At the r²SCAN level, interstitial N in C in Fd-3m (charge +1, C2 but nearly C2v symmetry, local vibrational mode: the highest of 3, mainly a stretch of C-N) shows a change in harmonic vibrational frequency on ¹⁵N labelling of the ¹⁴N atom of the defect of -30.6 1/cm and a change in harmonic vibrational frequency when carbon-13 replaces one carbon-12 atom 1.25 Å from the defect's nitrogen of -35.7 1/cm.

According to DD-PBE0, an interstitial O2 molecule in amorphous Ga-Zn oxide (Ga:Zn = 5:1) (at a site beside a void where it rests at charge 0 as a triplet O2 molecule, with O bonded to no metal, and O bonded to no metal) (remark: a learned potential made the glass; not checked against measurements, and a related check on crystals missed; one site in one model) has an effective correlation energy U of 0.09 eV.